Simulation summary

With r2SCAN+rVV10, we obtain for platinous bromide (I41/a) a crystal density of 6.35 g/cm^3, an E_compound − E_competing phases of 95 meV/atom and a cohesive energy of 3.23 eV/atom. When PtBr2 (phase not stated) is measured, the density is 6.65 g/cm³ (298 K) and the cohesive energy is 2.96 eV per atom (heats of formation).